DFT results

Crystal & Space group & Functional & Remark & ZrS–ZrSe mixing energy (P4/nmm endmembers as reference) [meV per atom] \\
\hline
ordered ZrSe$_{0.25}$S$_{0.75}$ & I4mm & DFT (PBEsol) & doubtful & 22.13 \\
ordered ZrSe$_{0.5}$S$_{0.5}$ & Imma & WC & doubtful: it includes the strain energy of another functional's geometry & 26.93 \\